We ran r2SCAN+rVV10 on VKOBr₃Cl (P1, No. 1) (remark: doubtful) and found that its hole mass (harmonic mean over directions) is 2.151 m_e.